First-principles data

the reaction Ru(dmbd)(CO)3* + O* → Ru(CO)3* + CH3C(CH2)C(CH2)(CH3)O* on Ru(10-11), dmbd: 2,3-dimethylbutadiene / optB88-vdW//rev-vdW-DF2 (remark: this method puts whole depositions too far uphill; a ligand is bound by another atom than usual) / reaction energy with each species adsorbed separately 0.78 eV
decomposition of adsorbed Mo(HCl)(NH2)Cl2 to adsorbed Mo(NH2)Cl2 and HCl over the Mo/N-terminated (001) surface of β-Mo2N / r²SCAN+rVV10//rev-vdW-DF2 (remark: this method puts whole depositions too far uphill) / reaction energy with each species adsorbed separately 0.10 eV
CCCC(a) → CCC(a) + C(a) on the molybdenum (321) surface / optB88-vdW//rev-vdW-DF2 (remark: not checked against measurements) / reaction energy with each species adsorbed separately -0.28 eV
clean copper (111) surface, reaction [C4H9O3P]H* + HfCp(NMe2)3 → [C4H9O3P]Hf(C5H5)(NMe2)2* + HNMe2 (HfCp(NMe2)3 = (cyclopentadienyl)tris(dimethylamido)hafnium) at a full inhibitor layer of butylphosphonic acid (bound by BuPO3H2 → PC4H10O3* + ½ H2; 5.4 per nm²), less one molecule per cell,, 1.48 nm² supercell / optB88-vdW//r²SCAN+rVV10 (remark: not checked against measurements; the reference layer relaxed to a lower form) / adsorbed-product state energy with respect to the isolated reactants 0.91 eV